Computed values

formula  symmetry  system  theory  remark  result
BaMg4Si3  P4/mmm  neutral Mg self-interstitial, cell size N_atoms = 32  PBE  -  largest shift of a host atom 0.119 Å
(11-20) MnMoN2 surface  P6_3/mmc  4.2 Å thick film  LDA  -  magnetic moment 0.0 μB per atom
Bi4Sb2Se6Te3  -  sheet  PBE  -  formation energy -0.3 eV per atom
InGa3P2As2  Pm  -  PET-OMAD-S (machine-learned potential)  -  transverse speed of sound in a polycrystal 2.716 km/s; elastic Debye temperature 318.1 K
La4S3Te3  Cm  Sb substituting for Te (site 3 of 3), 1 in 9  PBE+D3(BJ)  -  lattice constant a 7.632 Å; lattice constant b 4.365 Å; lattice constant c 19.41 Å; mean distance from the doped site to its 3 nearest neighbours 3.189 Å; change in volume per atom -0.920 %
Cd6SSe5  Cm  neutral vacancy on the Cd sublattice (site 5 of 6), cell size N_atoms = 24  PBE  -  mean outward shift of the defect site's first shell of neighbours -0.084 Å; largest shift of a host atom 0.103 Å
(101) SrNi2As2 surface  I4/mmm  11.6 Å thick film  PBE  -  density of states within about 0.2 eV of the Fermi level 0.665 states/eV per atom
CoAgCu  P3m1  -  r²SCAN  not the ground state; doubtful: it includes the strain energy of another functional's geometry  formation energy 0.3 eV per atom